Calculated properties

Q: What does PET-OMat-S+D3(BJ) (machine-learned potential) give for Hf3 S5 Se1 [R3]?
A: The shear modulus (Hill average) is 25.64 GPa, the Young's modulus (Hill average) is 62.70 GPa, the elastic constant C11 is 138.4 GPa, the elastic constant C12 is 32.67 GPa, the elastic constant C13 is 7.48 GPa and the elastic constant C33 is 38.57 GPa.

Task: estimate the PET-OMat-S (machine-learned potential) result for Al1 Ga4 P6 Tl1 [P3m1].
Answer: shear modulus (Hill average) 42.45 GPa, Young's modulus (Hill average) 106.0 GPa, elastic constant C11 132.3 GPa, elastic constant C12 41.64 GPa, elastic constant C13 34.27 GPa and elastic constant C33 148.5 GPa

Q: What does PET-MAD-S 1.6 (machine-learned potential) give for Ag1 Hf1 Zn4 [P4/mmm]?
A: The shear modulus (Hill average) is 36.59 GPa, the Young's modulus (Hill average) is 97.36 GPa, the elastic constant C11 is 119.3 GPa, the elastic constant C12 is 88.40 GPa, the elastic constant C13 is 82.05 GPa and the elastic constant C33 is 117.9 GPa.

Task: estimate the PET-OMat-S (machine-learned potential) result for As4 Ta1 Y4 Zr3 [C2/m].
Answer: shear modulus (Hill average) 50.46 GPa, Young's modulus (Hill average) 128.3 GPa, highest zone-centre vibration of the computed cell 246.3 cm⁻¹, energy of mixing from YZrAs and YTaAs in the I4/mmm structure 12.85 meV/atom, Poisson's ratio (Hill average) 0.271 and longitudinal speed of sound in a polycrystal 4.779 km/s